DFT results

| formula | symmetry | case | functional | electronic DOS in a window of about ±0.2 eV centered on the Fermi energy [states/eV per atom] |
|---|---|---|---|---|
| ZrNbRu₂Co₂ | Imm2, no. 44 | keeping the TiNbRu₂Co₂ lattice | r²SCAN | 1.041 |